r2SCAN meta-GGA gives the point defect Au<sub>i</sub><sup>0</sup> in cubic BiIn<sub>7</sub>Au<sub>4</sub> (P-43m, #215) (24-atom cell) a largest displacement magnitude among host-lattice atoms of 0.181 Å.
r2SCAN meta-GGA gives the point defect Sn<sub>Br</sub><sup>0</sup> (next to 2 Sn) in orthorhombic SnKBr<sub>3</sub> (Cmcm, #63) (30-atom cell) a largest displacement magnitude among host-lattice atoms of 1.122 Å.